Simulation summary

A H$_\text{i}$ center in zinc-blende SiC (3C polytype, charge 0, spin 1/2, about Cs symmetry, nucleus: C with 1 H at 1.08 Å and 3 Si at 1.87 Å, 2.74 Å from the atom with the most spin) was studied in HSE06 (remark: this charge is never the stable one; the cell is far too small for this state), where its principal ¹³C hyperfine value (smallest in size) equals 39.7 MHz, its principal ¹³C hyperfine value (middle in size) equals 39.7 MHz, its principal ¹³C hyperfine value (largest in size) equals 43.3 MHz and its core-polarization part of the isotropic ¹³C hyperfine coupling equals -0.21 MHz.